First-principles data

H–Si(100)(2×1) with one Si–H bond per dimer atom, surface Si atom (bonded to 3 Si, and to Si of the adsorbate; level with the adsorbate-free surface's top heavy atom) beside the adsorbed product of the step Si-H* + SiH2(NEt2)2 → Si-SiH2(NEt2)* + HNEt2, surface coverage 0.85 nm⁻²; HSE06 ΔSCF on r2SCAN+rVV10 geometries (remark: its lab check passed, but had no case like this; the product may have lower forms); core-level Si 2p3/2 binding energy (from the vacuum level of the adsorbate-free surface, calibrated to one measured line): 103.83 eV; core-level Si 2p3/2 binding-energy shift (relative to the substrate's own line): -0.08 eV